hexagonal boron nitride, Na on the B site by DD-RSH-CAM → shortest Na–N bond length, q = +1 2.22 angstrom, Na dopant offset from the lattice site at q = +1 1.37 angstrom, shortest Na–N bond length, q = 0 2.20 angstrom, Na dopant offset from the lattice site at q = 0 1.31 angstrom, shortest Na–N bond length, q = -1 2.18 angstrom, Na dopant offset from the lattice site at q = -1 1.19 angstrom
α-trisilicon tetranitride, Na on the Si site, Wyckoff position 6c, coordinated by 4 N at an average distance of 1.74 Å by DD-RSH-CAM (remark: this charge state isn't settled) → shortest Na–N bond length, q = +3 2.32 angstrom, Na dopant offset from the lattice site at q = +3 2.79 angstrom, shortest Na–N bond length, q = 0 2.27 angstrom, Na dopant offset from the lattice site at q = 0 2.08 angstrom, shortest Na–N bond length, q = -1 2.23 angstrom, Na dopant offset from the lattice site at q = -1 1.92 angstrom
GaAl7N8 [Cm, #8], Na on the Ga site, atomically ordered alloy by HSE06 (remark: this charge state isn't settled) → shortest Na–N bond length, q = +1 2.18 angstrom, Na dopant offset from the lattice site at q = +1 0.08 angstrom, shortest Na–N bond length, q = -1 2.15 angstrom, Na dopant offset from the lattice site at q = -1 0.03 angstrom, shortest Na–N bond length, q = -2 2.16 angstrom, Na dopant offset from the lattice site at q = -2 0.01 angstrom
Al7BN8 [Cm, #8], Na interstitial, atomically ordered alloy by DD-RSH-CAM (remark: this charge state isn't settled) → shortest Na–N bond length, q = +1 2.01 angstrom, shortest Na–B bond length, q = -1 2.03 angstrom, shortest Na–N bond length, q = -3 2.07 angstrom